With r2SCAN, we obtain for tetragonal AlMoTiHf [No. 99] a unscreened plasma energy of free electrons of 4.17 eV, a least unscreened plasma energy over polarisations of 3.44 eV, a lowest plasmon of 19.14 eV, a sunlight absorbed by an opaque piece of 45 %, a daylight through a 10 nm film of 16 % and a width of hyperbolic range of 0.00 eV.
Calculations on monoclinic CsYN₄H₈ [No. 15] with r2SCAN yield an electron density of states mass of 0.48 m_e, an effective density of conduction states at 300 K of 8.4e+18 per cm³, a distance to the next conduction band of 1.28 eV, a hole mass of 4.1 m_e, a hole density of states mass of 5.9 m_e and an effective density of valence states at 300 K of 3.6e+20 per cm³.
With r2SCAN, we obtain for cubic spinel Zn₂GeO₄ an electrons per atom (filled shells, O 2p) of 5.2 and a band centre from the valence band top (filled shells, O 2p) of -2.98 eV.
Calculations on triclinic C₁₄H₁₈F₂N₆O₆ [No. 2] with HSE06 yield a computed band gap of 4.58 eV.
With r2SCAN, we obtain for Ca2Pd [Pnma] an interband ε2 (0.5 eV) of 49, an interband ε2 (0.75 eV) of 34, an interband ε2 (1 eV) of 40, an interband ε2 (1.25 eV) of 32, an interband ε2 (1.5 eV) of 18 and an interband ε2 (2 eV) of 7.3.
With r2SCAN, we obtain for LaGaSi [P63/mmc] a permittivity at 633 nm (ε1) of -0.81 and a permittivity at 633 nm (ε2) of 15.
With r2SCAN, we obtain for monoclinic Zr₂Sc₆N [No. 15] a nearest neighbours (Sc–N) of 2.22 Å, a nearest neighbours (Sc–Sc) of 3.05 Å and a nearest neighbours (Zr–Zr) of 3.07 Å.
Calculations on orthorhombic PtScSi₃ [No. 65] with r2SCAN yield a formation energy of -0.67 eV per atom.
With r2SCAN, we obtain for Ir6ZnGa5 [Immm] a resistivity times mean free path along worst axis of 22.0 ×10⁻¹⁶ Ω m².
With r2SCAN+U, we obtain for CoGaO3 [R-3] an energy above hull of 48 meV/atom and a density of 6.45 g/cm³.
With HSE06, we obtain for orthorhombic KRbAs₃ [No. 69] a computed band gap of 0.84 eV.
Calculations on RbGeSbS4 [P21/c] with r2SCAN+rVV10 yield a quadrupole coupling size (Ge) of 28.0 MHz, a highest NQR line (Ge) of 4.56 MHz, a field gradient Vzz (Sb) of -17.5 ×10²¹ V/m², a field gradient's asymmetry (Sb) of 0.19, a quadrupole coupling size (Sb) of 229 MHz and a highest NQR line (Sb) of 68.3 MHz.
With r2SCAN, we obtain for tetragonal SnGa₄Pd₃Sr₂ [No. 115] a shear modulus of 23.1 GPa, a Young's modulus of 63.2 GPa, a Poisson ratio of 0.37, a density of 7.11 g/cm³, a hydrostatic bulk modulus of 77.9 GPa and a universal anisotropy index of 0.41.
Calculations on rhombohedral Cr₂AlGaO₆ [No. 146] with r2SCAN+U yield a bulk modulus of 238 GPa.
With r2SCAN, we obtain for tetragonal Ni₄MgP₂ [No. 136] a wavelength (dip in reflectance) of 430 nm and a reflectance (dip in reflectance) of 40 %.
With r2SCAN shifted to the HSE06 gap, we obtain for trigonal WAl₂O₆ [No. 162] an onset of direct absorption at 1 per μm of 4.27 eV, a computed onset above band gap of 0.47 eV, an onset of direct absorption at 10 per μm of 4.41 eV, a direct absorption at 589 nm of 0.00 per μm and an efficiency of an ideal solar cell 0.5 μm thick by direct absorption of 0.0 %.